Simulation summary

- reaction Rh(hfac)(CO)2* → Rh(CO)2* + hfac* on Rh(111) precovered with 4.5 C2H5 per nm², 1.57 nm² cell, hfac: hexafluoroacetylacetonate: harmonic transition-state theory on RPBE//rev-vdW-DF2 (remark: may be too fast, as any rise to the separated fragments isn't counted; the reactant is unbound in this method, so this means little) log10 k_f(200 °C) in s⁻¹ -21.8, log10 k_f(300 °C) in s⁻¹ -16.0, log10 k_f(400 °C) in s⁻¹ -11.9